Task: estimate the GGA-PBEsol result for Hf$_2$CS in R3m.
Answer: density of states within about 0.4 eV of the Fermi energy 0.147 states/eV per atom, G$_{Hill}$ 137.8 GPa, polycrystalline Young's modulus (Hill) 332.9 GPa, elastic modulus C$_{11}$ 352.1 GPa, elastic modulus C$_{12}$ 88.43 GPa and elastic modulus C$_{13}$ 118.0 GPa

Q: What does r²SCAN give for In substituting for Ti in Ti2Pd3 in C2/m (1 in 12)?
A: The density of states within about 0.4 eV of the Fermi energy is 0.706 states/eV per atom.

Q: What does r2SCAN+rVV10 give for the (10-11) hexagonal magnesium diboride surface (12.7 Å thick film)?
A: The vacuum work function is 3.59 eV.

Task: estimate the TASK result for the (001) surface of Sr3In2P4 in Pnnm (8.6 Å film).
Answer: ionization energy 3.87 eV

Q: What does vdW-DF2 give for SrSb2O6 in C2/m?
A: The m$_e$* is 0.32 mₑ.

Q: What does DFT-LDA give for Hg(Al) (next to 1 Cl) in ordered AlTeCl₀.₅I₀.₅ in #8 (substitution level 1/12) (remark: doubtful: it includes the strain energy of another functional's geometry)?
A: The energy of substitution is 2.59 eV.

Task: estimate the r2SCAN+rVV10 result for Ca$_2$AgC in Cmcm.
Answer: density of states within about 0.4 eV of the Fermi energy 0.601 states/eV per atom

Q: What does TM give for a neutral La vacancy defect (next to 3 Bi and 3 Te) in La$_8$SnBi$_3$Te$_4$ in R-3m (32-atom supercell, elemental reference states) (remark: doubtful: it includes the strain energy of another functional's geometry)?
A: The formation energy E$_f$ is 3.01 eV.

Task: estimate the DFT-LDA result for the (010) Bi$_2$Te$_2$Se surface in P2$_1$/m (4.3 Å thick film).
Answer: ionization energy 5.46 eV

Q: What does HSE give for Mg$_7$CuPb$_4$ in Imm2 (intermediate defect pair)?
A: The density of states within about 0.4 eV of the Fermi energy is 0.181 states/eV per atom.

Task: estimate the r²SCAN result for substitutional P on the Se site (site 1 of 5) in ordered NbWS$_{1.5}$Se$_{2.5}$ in Pm (1 of 10 replaced).
Answer: density of states within about 0.4 eV of the Fermi energy 0.419 states/eV per atom

Task: estimate the PET-OMat-S (machine-learned potential) result for NaLa$_2$TlSe$_2$S$_2$ in P2/m.
Answer: enthalpy of formation -1.63 eV atom⁻¹

Q: What does HSE give for the (11-20) ordered In$_{0.6}$Al$_{0.4}$Sb surface in R3m (6.8 Å thick film)?
A: The calculated minimum direct band gap is 0.945 eV.

Task: estimate the DFT-LDA result for the (110) TiRuFeAl surface in F-43m (6.3 Å thick film) (remark: doubtful: it includes the strain energy of another functional's geometry).
Answer: surface formation energy 2.90 J m⁻²

Q: What does r²SCAN give for the (11-20) V$_2$ZnN surface in R-3m (5.7 Å thick film)?
A: The average nearest-neighbor distance is 2.082 Å, the slab thickness between the outermost nuclei is 4.642 Å and the shortest nearest-neighbor distance is 1.851 Å.

Task: estimate the r2SCAN+D3(BJ) result for Sb substituting for Se (site 4 of 4) in W3MoSe8 in P-6m2 (1 in 24).
Answer: energy of substitution 2.38 eV